We ran r2SCAN on monoclinic ScGaO₃ (Cm, #8) and found that its lowest optical-branch frequency at the BZ center (negative for an imaginary mode) is 64.72 cm^-1, its one-third of the trace of the high-frequency dielectric tensor is 4.136 and its zero-frequency electronic refractive index (directional average) is 2.034. When hexagonal LiNa₂CuSe₂ (P6̄m2, #187) (-1% biaxial strain in the (0001) plane) is calculated with PBEsol, the lowest optical-branch frequency at the BZ center (negative for an imaginary mode) is 59.93 cm^-1.